PBEsol on HSE06 geometries predicts that Ge replacing Si paired with Hf replacing Si in low quartz (O2Si) (charge -1, spin 1/2, about C1 symmetry, nucleus: O with 1 Si at 1.59 Å and 1 Ge at 1.81 Å, 1.81 Å from the atom with the most spin) (remark: a lower, rearranged state exists) has an isotropic ¹⁷O hyperfine coupling a of -54.5 MHz, an axial ¹⁷O hyperfine coupling b (A∥ = a + 2b) of -7.30 MHz, a quadrupole coupling eQVzz/h of ¹⁷O of -5.14 MHz and a net spin on the atom (in its Voronoi cell) of 0.050 electrons.